Calculated properties

[hybrid DFT (HSE06)] Si, B_Si-Pt_Si complex, charge 0, spin 1/2, about C3v symmetry, nucleus: Si with 1 B at 2.07 Å and 3 Si at 2.38 to 2.40 Å, 2.07 Å from the atom with the most spin, mean of 3 alike: net spin within the atom's Voronoi cell = 0.013 electrons, s-orbital spin population in the atom's PAW sphere = -0.002 electrons, net p-electron spin within the atom's projector augmented-wave sphere = -0.004 electrons, atomic d spin population ρd (PAW sphere) = 0.006 electrons
[ωB97M-V/SMD//B3LYP-D4] water-solvated Si(OSiH3)(CH3)2-OSiH3, prior to attack on the bond marked by the dash: Wiberg bond index of the Si–O bond to the leaving group = 0.71, q_IAO(central Si) = 1.73 e, net atomic charge of the leaving O from IAO population analysis = -1.01 e, ε_HOMO = -10.277 eV, E(LUMO) (may correspond to a diffuse state) = 0.916 eV
[ωB97X-D3(BJ)] transition state for the gas-phase abstraction reaction SiHF3 + H → SiF3 + H2, doublet-state reaction: Si···H separation in the bond undergoing cleavage = 1.65 angstrom, Mayer bond index of the breaking Si···H bond = 0.64, forming H–H bond length = 1.04 angstrom, Mayer bond order of the forming H-H bond = 0.33
[rev-vdW-DF2 on r2SCAN+rVV10 geometries] vitreous Si3N4, one H2 molecule, one amorphous cell, at the diffusion path's bottleneck, nearest atom 1.76 Å from its center in the gas-free matrix, minimum penetrant–matrix distance H–N 1.89 Å (remark: not checked against measurements; a learned potential made the glass; for the intact gas, which may also react with the glass; the gas reacts beyond the saddle): permeation energy barrier ΔE_perm (top of the easiest pathway through the glass, with the free gas as zero) = 2.72 eV, activation energy for diffusion, from the most stable site to the top of the easiest path through the glass = 2.67 eV
[r2SCAN+rVV10] Ce-doped tetragonal ZrO2 (P42/nmc) with 6.25% of the cation sites substituted, epitaxial constraint: polar phase (111), biaxial strain -2%, orientation of lowest energy for this phase, 1 SQS, Zr30Ce2O64: volume per cation site = 33.75 Å³, in-plane film stress, averaged over the two in-plane directions (tensile > 0) = -3.3 GPa
[HSE06 on r2SCAN+rVV10 geometries] free-standing (112) slab of tetragonal (P42/nmc) HfO2 with 7 cation layers, indexing cell: 3.6 × 3.6 × 5.2 Å, adsorbates: none (remark: not checked against measurements; the film left that phase as it relaxed, and what it became depends on the search; the k-mesh can miss a band edge): ionization energy of the surface with the higher vacuum level = 7.41 eV, IP (surface with the lower vacuum level) = 7.23 eV, higher-vacuum-level-side electron affinity = 2.04 eV, E_vac − E_CBM on the side where the vacuum level is lower = 1.85 eV, theoretical band gap (counting any surface states) = 5.38 eV
[DFT (r2SCAN)] L12 ScAl3, Re_Sc center (remark: not checked against measurements): isotropic elastic dipole (positive for lattice expansion) = -7.0 eV
[PBEsol on HSE06 geometries] SiO2/Si(001) (model 4), O dangling bond (backed by one Si) (charge -1; 3.1 Å into the amorphous SiO2 from the interface; nearest its centre are O at 0.0 Å, Si at 1.6 Å and Si at 1.8 Å) in a stack (remark: atoms' shifts narrowly missed their lab check; one small model of the interface): defect-induced O 1s core-level binding energy shift (initial-state approximation, single atom at 2.6 Å from the defect centre, higher-valued of 2 groups there) = -0.76 eV, initial-state ΔBE(O 1s) due to the defect (avg. of 2 atoms, 2.7 Å from defect center) = -0.60 eV, defect-induced initial-state ΔEB(O 1s) for one atom at a distance of 3.2 Å from the defect center = -0.59 eV, defect-induced initial-state ΔEB(Si 2p) for one atom at a distance of 3.3 Å from the defect center = -0.78 eV, defect-induced initial-state ΔEB(Si 2p) for one atom at a distance of 3.5 Å from the defect center = -1.04 eV, defect-induced initial-state ΔEB(O 1s) for one atom at a distance of 3.5 Å from the defect center = -1.99 eV
[HSE06 on r2SCAN geometries] amorphous InGaZnO4 of low density (5.53 g/cm³), O atom (neighbours Zn at 1.98 Å (which has 4 O), In at 2.05 Å (4 O), In at 2.11 Å (5 O); 2.74 Å from the defect) at an O vacancy (charge +1; the missing O was bonded to 1 In and 2 Ga; nearest metals Ga at 1.7 Å, In at 1.8 Å, Ga at 2.5 Å, Zn at 3.4 Å and In at 3.4 Å) (remark: not checked against measurements; a learned potential made the glass; this form is never the stable one in HSE06): A_iso(¹⁷O) = -43.7 MHz, oxygen-17 principal hyperfine parameter A of smallest magnitude = -26.3 MHz, ¹⁷O hyperfine tensor eigenvalue of second-largest magnitude = -26.6 MHz, principal ¹⁷O hyperfine coupling constant of largest magnitude = -78.2 MHz
[rev-vdW-DF2] F out-diffusion at Si-terminated CoSi2(111), F coverage 4.0 atoms/nm² (2 per cell), most weakly bound atom moving from its most stable subsurface site (depth ≤ 2.58 Å) to its most stable surface site, the rest staying adsorbed (remark: not checked against measurements; the thin clean slab is slightly more stable with its upper planes slid; metastable, as a structure with a displaced host atom lies lower): overall activation barrier Ea (not ZPE-corrected) = 0.81 eV, ZPE correction to the activation energy = -0.03 eV, attempt frequency at 300 °C = 5.7e+12 s⁻¹
[r2SCAN+rVV10] GaN in the flat-layer P6_3/mmc-type hexagonal structure (planarity imposed), with Zn on 4.17% and Nb on 2.08% of cation sites, zero pressure, one Ga45Zn2NbN48 SQS: CN_eff(Ga) = 3.5, average bond distance of Ga to its bonded neighbors = 1.936 angstrom, CN_eff(Zn) = 3.2, average bond distance of Zn to its bonded neighbors = 1.979 angstrom, CN_eff(Nb) = 3.9, average bond distance of Nb to its bonded neighbors = 1.965 angstrom
[r2SCAN+rVV10] W(110) whose terrace holds 0.9 O atoms per nm², etch step *W + *O → WO(g) (the W is an adatom, and takes O from the terrace), surface area of 1.13 nm² per cell (remark: not checked against measurements; its electronic state is in doubt): energy change of reaction through to fully separated products = 7.34 eV, desorption energy of the volatile product = 6.54 eV, E_des (from the most stable adsorbed form found) = 6.71 eV
[DFT (r2SCAN)] isolated Si adatom on C49-phase TiSi2(001) with mixed Si/Ti termination, unreconstructed (remark: not checked against measurements; this ideal face wouldn't be stable in equilibrium): Vineyard pre-exponential factor of the jump rate along [100] = 16 THz, TS imaginary frequency, magnitude, [100] direction = 1.0 THz
[DFT (r2SCAN)] O-site N dopant in amorphous InGaZnO (In/Ga/Zn = 1/2/1), at the oxygen position bound to zinc at 1.93, 1.94 and 2.01 Å and to gallium at 2.02 Å before defect formation (remark: a learned potential made the glass; not checked against measurements, and a related check on crystals missed; a single hole may be bound too weakly; one site in one model): U_eff = 0.49 eV
[r2SCAN+rVV10] benzene adsorbed on bare RuO2(110), coverage 0.85 per nm², intact (remark: the slab's magnetism is unchecked; the slab's magnetism is probably much exaggerated): d_min(C_ads-Ru_surf) = 2.25 angstrom, d_min(C_ads-O_surf) = 1.44 angstrom, maximum change in C–C bond length upon adsorption = 0.225 angstrom, largest C-H bond length change upon adsorption = 0.014 angstrom
[DFT-LDA] vacancy-compensated Zn-doped Pca2₁ ZrO2, Zn on 9.38% of cation sites and vacancies on 4.69% of O sites, 0 GPa, Zr29Zn3O61 quasirandom supercell, single configuration, single domain, 1-axis on the long axis, 3-axis on the polarization vector as defined from cubic fluorite (remark: not checked against measurements): elastic constant C11 = 338 GPa, elastic constant C22 = 342 GPa, elastic constant C33 = 352 GPa, elastic constant C23 = 140 GPa, elastic constant C13 = 130 GPa, elastic constant C12 = 149 GPa
[LDA + Kubo-Greenwood on PBEsol geometries] Ni2Al3 in P-3m1, randomly placed Ni vacancies, 12.0 per 100 lattice sites, or 30% of the Ni sites, atoms at rest, averaged over directions (remark: not checked against measurements): ρ_res = 48.4 μΩ-cm, ρ_res/c (c = defect concentration) = 4.0 μΩ cm per % of sites
[r2SCAN+rVV10//rev-vdW-DF2] bond-breaking step that turns adsorbed CH3CH(CH)CH3 into adsorbed CH3CH(C)CH3 plus hydrogen adatom on Al/Co-terminated CoAl(110) (remark: the same calculation in rev-vdW-DF2 missed its lab check; the slab's lower magnetic state isn't used): transition-state energy relative to the adsorbed reactant = 0.01 eV
[PBEsol + Boltzmann transport with a constant mean free path] C11b Ni2Ta, structure optimized with r2SCAN (remark: the same calculation in r2SCAN missed its lab check; the lattice has imaginary phonons at 295 K in one or more functionals): 295 K Hall concentration (unsigned, from the mean Hall coefficient) = 6.52 ×10²² cm⁻³, ratio of Hall mobility to mean free path (in nm) at 295 K = 0.736 cm²/Vs
[DFT (r2SCAN)] Al substituting for Ir at the metastable form of the coincidence interface of IrAl(110) with O-terminated α-quartz SiO2(0001), most stable site, antisite density one per 1.27 nm², cells matched 10:6 at the surfaces, in-plane twist 0°, SiO2 strains 1.4% and -0.6% (remark: an idealized interface, with no sites tried inside the SiO2; the partner has distorted; the clean interface may be only metastable; the host has moments that may be an artifact): nearest-neighbor Al-O distance from the antisite atom = 1.94 angstrom, nearest-neighbor Al-Ir distance from the antisite atom = 2.54 angstrom, nearest-neighbour Al-Al distance of the antisite atom = 2.64 angstrom, QTAIM charge of the Al antisite atom = 2.20 e, Voronoi cell volume of the Al antisite atom = 16.1 Å³
[hybrid DFT (HSE06)] SiO2 on polar 4H-SiC surfaces, C atom (bonded to 1 C at 1.38 Å and 2 Si at 1.84 to 1.87 Å; bonded to the added C; 3.3 Å into the 4H-SiC from the interface at the C face (000-1) of 4H-SiC) at interstitial C (charge 0; 2.4 Å into the 4H-SiC from the interface at the C face (000-1) of 4H-SiC) in a stack (remark: one small model of the interface): IAO partial charge on C in the ground state = -0.68 e
[DFT (r2SCAN)] polar orthorhombic ZrO2 whose cation sites are 6.25% Gd and 3.12% Si, with 1.56% of the O sites vacant to compensate, zero pressure, one Zr29Gd2SiO63 SQS: tr(ε^S)/3 (static, relative) = 28.0, static dielectric tensor component ε11 at fixed strain, with 1 along the long axis a = 22.1, static dielectric constant along b at fixed strain = 29.0, polar-axis (c) static dielectric constant, strain-clamped = 33.0
[r2SCAN+rVV10] CuCl2(001), ligand transfer Cl* + Zn(C2H5)2 → C2H5* + ZnCl(C2H5), which hands C2H5 to a top Cu atom (originally bonded to 4 Cl), 1.67 nm² cell (remark: a lower magnetic state may exist; its electronic state is in doubt): zero-point correction to the activation barrier from the adsorbed state = -0.03 eV, zero-point energy correction to the pre-reaction adsorption energy = -0.02 eV
[DLPNO-CCSD(T)/CBS//B3LYP-D4 plus ωB97M-V/SMD solvation with no outer waters] [Ti(OH)4(H2O)2](aq) + C5H8O2 ⇌ [Ti(C5H7O2)(OH)3(H2O)](aq) + 2 H2O, ligand, in any protonation state: acetylacetonate (remark: not checked against measurements, and ωB97M-V/SMD's mean absolute error on binding constants is 8.1 log units): decimal logarithm of the equilibrium constant K at 25 °C = 8.1
[scalar-relativistic CCSD(T)] As + W system (two neutral atoms in free space), head-on approach along the lowest potential curve found, at the stated c.m. energy (remark: not checked against measurements; lacks spin-orbit coupling, which matters here; less sure, as one determinant describes the pair poorly): r_min at 100 eV = 1.138 angstrom
[LAK on r2SCAN geometries] a-GaZnO (Ga:Zn = 2:1), O atom (bonded to 2 Ga and 1 Zn; 2.42 Å from the defect) at interstitial H (charge -1; as H on metal; nearest metals Ga at 1.6 Å, Ga at 1.9 Å, Ga at 2.6 Å, Zn at 2.7 Å and Zn at 3.2 Å) (remark: such values missed their lab check; a learned potential made the glass; usually not the lowest form at this charge; the sign means little, as η is near 1): C_Q(¹⁷O) = 3.52 MHz
[ωB97X-D3(BJ)] gaseous HfCp(NH2)3⁺, doublet, cation of: triamido(cyclopentadienyl)hafnium: largest ∠N–Hf–N = 110 degrees
[r2SCAN + T-matrix and Boltzmann transport] Ge, C_i center, 1 × 10²⁰ cm⁻³ defects in the +1 charge state, 1 unpaired electron each, excluding scattering by free carriers (remark: this method missed its lab check on dopants that give free carriers; leaves out scattering by the defect's spin or reorientation; rough, as its electronic state depends on the k-points): defect contribution to the mean phonon scattering rate at 0.5 THz = 0.10 ns⁻¹, defect contribution to the mean phonon scattering rate at 1 THz = 2.4 ns⁻¹, defect contribution to the mean phonon scattering rate at 1.5 THz = 41 ns⁻¹, defect contribution to the mean phonon scattering rate at 2 THz = 79 ns⁻¹, defect contribution to the mean phonon scattering rate at 3 THz = 45 ns⁻¹, defect contribution to the mean phonon scattering rate at 4 THz = 32 ns⁻¹
[r2SCAN+rVV10] a free-standing (001) film of 6 cation layers cut from polar orthorhombic (Pca21) ZrO2, polar axis c, 1×2 cell, with 2 × (OH⁻ added on the positive face and H⁺ added on the negative face), doped with 2 N for O and 1 O vacancy per 53 Å² cell, dopants in the outermost cation layer at the polarization's positive face (remark: not checked against measurements; includes a lasting rearrangement of the host; sensitive to the arrangement of H): change in vacuum-level discontinuity on dopant incorporation (surface with positive polarization charge minus surface with negative polarization charge) = 0.61 eV
[DFT (r2SCAN)] a-InZnO (In:Zn = 2:1), O atom (neighbours In at 2.14 Å (which has 5 O), In at 2.19 Å (5 O), In at 2.24 Å (6 O), In at 2.28 Å (6 O)), defect-free, melt-quenched sample 1 (remark: not checked against measurements; a learned potential made the glass): O 1s BE shift (initial state only) vs. mean O BE of the defect-free film = 0.10 eV
[B2GP-PLYP-D3(BJ)//ωB97X-D3(BJ)] gas-phase electron-impact dissociative ionization e + WSCl2 → WCl2⁺ + S + 2e (remark: not checked against measurements; a ground state's spin is unsure): minimum energy thermochemically required for the reaction at 0 K = 13.68 eV
[optB88-vdW//rev-vdW-DF2] Ir–CH2CHCH bond cleavage in adsorbed Ir(CH2CHCH) to give adsorbed fragments on Si-terminated IrSi(011) (lattice constants b < a < c) (remark: this method puts whole depositions too far uphill): ΔrE for separately adsorbed species = 0.18 eV